First-principles data

Formula & Symmetry & Method & Remark & Formation enthalpy [eV per atom] \\
\hline
TaTiW$_2$Si$_4$C$_8$ & Cm & PET-OMAD-S (machine-learned potential) & - & 0.07 \\
Cd$_2$Hg$_4$S$_3$Se$_3$ & Cm & N12 & - & -0.26 \\
CsNa$_2$TaTeSe$_3$ & Cm & DFT (PBEsol) & - & -0.91 \\
sulphuryl chloride & Fdd2 & rev-vdW-DF2 & - & -0.86 \\
Ru7Si2O12 & C2/c & DFT (PBEsol) & - & -0.90 \\
niobium sulfide (Nb$_9$S$_8$) & P1 & PET-OMat-S (machine-learned potential) & - & -0.89 \\
barium nickel germanide (BaNi$_2$Ge) & P6$_3$/mmc & HSE06 hybrid DFT & - & -0.38 \\
gold aluminum gallium selenide (Au$_2$AlGaSe$_4$) & I222 & r2SCAN+D3(BJ) & - & -0.56 \\
Nb$_3$BC$_3$ & Imm2 & BEEF-vdW & - & -0.19 \\
Ba6MgZn2In3 & Immm & HSE06 hybrid DFT & - & -0.30 \\
intermetallic Y$_3$Pd$_2$Cd & P4/mmm & HSE06 hybrid DFT & doubtful: it includes the strain energy of another functional's geometry & -0.80 \\
lanthanum lead iodide (La$_2$PbI$_2$) & R$\bar{3}$m & PET-OMat-S+D3(BJ) (machine-learned potential) & - & -1.30 \\